Calculated properties

When C3Hf2Si (#8) is calculated with DFT-PBEsol, the avg. 1NN shell distance (Hf site) is 2.273 angstrom.

When Hf5Pt3Si8 (#6) is calculated with DFT-r2SCAN, the avg. 1NN shell distance (Hf site) is 2.959 angstrom.